Calculated properties

Q: What does rVV10 give for Ag substituting for Sn in 1T-SnSe2 (P-3m1) (1 in 9)?
A: The calculated HOMO-LUMO gap is 0.000 eV.

Q: What does DFT (PBEsol) give for monoclinic MgZn₃Cd₂S₂Se₄ (Cm)?
A: The conduction-band effective mass is 0.12 m0.

Task: estimate the HSE06 hybrid DFT result for orthorhombic Sr₂Ni₂S₅O (Amm2).
Answer: calculated VBM–CBM gap 0.00 eV

Q: What does r2SCAN meta-GGA give for an Al substitutional on Sn (Al_{Sn}) in trigonal Pd₂AuSnSb (P3m1) (1-in-6 replacement)?
A: The electronic DOS in a window of about ±0.4 eV centered on the Fermi energy is 0.353 states/eV per atom.

Task: estimate the r2SCAN+D3(BJ) result for monoclinic Sc₂In₄TeS₇ (Pm).
Answer: mean atomic volume 25.6 A^3/atom

Task: estimate the DFT (PBEsol) result for hexagonal ZrIrAs (P6̄m2).
Answer: calculated VBM–CBM gap 0.00 eV

Task: estimate the rev-vdW-DF2 result for a Cd substitutional (Cd_{Si}) in BC8 Si (1-in-64 replacement) (remark: doubtful: it includes the strain energy of another functional's geometry).
Answer: substitutional energy 1.37 eV

Q: What does r2SCAN meta-GGA give for tetragonal Ti₂GeO₆(001) (P4₂/mnm) (film thickness 4.4 Å)?
A: The surface energy γ is 2.41 J m-2.

Q: What does optPBE-vdW give for rhombohedral Mn₃Ga₄ (R3̄m)?
A: The electronic DOS in a window of about ±0.4 eV centered on the Fermi energy is 0.619 states/eV per atom, the spin polarization near the Fermi level is -42.23 % and the largest local spin magnetic moment μ_spin is 2.473 μ_B.

Q: What does r2SCAN+rVV10 give for Fe4PtNi3 (P4/mmm)?
A: The electronic DOS in a window of about ±0.4 eV centered on the Fermi energy is 0.624 states/eV per atom, the spin polarization near the Fermi level is -55.36 % and the largest local spin magnetic moment μ_spin is 3.023 μ_B.

Task: estimate the HSEsol result for orthorhombic Ti₂RuCoSi₂(100) (Pmn2₁) (film thickness 7.6 Å).
Answer: electronic DOS in a window of about ±0.2 eV centered on the Fermi energy 0.456 states/eV per atom

Task: estimate the HSE06 hybrid DFT result for cubic Hf₃Pb (Pm3̄m).
Answer: electronic DOS in a window of about ±0.4 eV centered on the Fermi energy 0.713 states/eV per atom, arithmetic mean of the Voigt and Reuss shear moduli 57.18 GPa, Hill-averaged Young's modulus 146.1 GPa, elastic stiffness coefficient c11 151.7 GPa, elastic stiffness coefficient c12 88.09 GPa and elastic stiffness coefficient c44 84.68 GPa

Q: What does HSEsol give for orthorhombic WTiO₄(010) (P2₁2₁2) (film thickness 9.9 Å)?
A: The calculated lowest direct bandgap is 1.337 eV.

Task: estimate the DFT-LDA result for a S substitutional on Se (S_{Se}) (3-fold site) in tetragonal Co₄InSe₈ (I4̄m2) (1-in-16 replacement).
Answer: electronic DOS in a window of about ±0.4 eV centered on the Fermi energy 0.730 states/eV per atom

Q: What does r2SCAN+SOC give for a (101) slab of SmVO₄ (approximately 9 Å thick)?
A: The largest local spin magnetic moment μ_spin is 4.851 μ_B and the largest magnitude of the atomic orbital moment μL is 0.630 μ_B.

Task: estimate the r2SCAN meta-GGA result for tetragonal Nb₂Ru₃In (P4/mmm).
Answer: calculated VBM–CBM gap 0.00 eV